Calculated properties

PBEsol gives N diffusion along the coincidence interface of Mo(110) with Ti(0001) (CSL-type match of 15:14 surface cells, in-plane rotation 0.4°, Ti strain 1.4% and -0.6%) (remark: the same calculation in r2SCAN missed its lab check; an idealized interface; may depend on the cell's width; some host atoms leave their sites in the lowest form; the defect probably lies lower away from the interface; a lower structure of the clean boundary exists) a relative energy of interstitial N, referenced to the most stable N state there of 0.00 eV.